ZrSi2(s) growth from the gas-phase reactants ZrI4 + 3 SiH3CH3 with SiI4, 3 H2 and 3 CH4 as gaseous by-products by r²SCAN+rVV10//rev-vdW-DF2 (remark: this method missed its lab check, putting depositions too far uphill) → electronic reaction energy -0.49 eV, reaction free energy with each gas at 1 bar (200 °C) -1.66 eV, reaction free energy with each gas at 1 bar (300 °C) -1.91 eV, reaction free energy with each gas at 1 bar (400 °C) -2.16 eV
reaction Cu(hfac)(cod)(g) + 1/2 H2(g) → Cu(s) + Hhfac(g) + cod(g), Hhfac: hexafluoroacetylacetone (enol), cod: 1,5-cyclooctadiene, hfac: hexafluoroacetylacetonate by r²SCAN+rVV10//rev-vdW-DF2 (remark: this method missed its lab check, putting depositions too far uphill) → electronic reaction energy 0.04 eV, reaction free energy with each gas at 1 bar (200 °C) -0.43 eV, reaction free energy with each gas at 1 bar (300 °C) -0.54 eV, reaction free energy with each gas at 1 bar (400 °C) -0.64 eV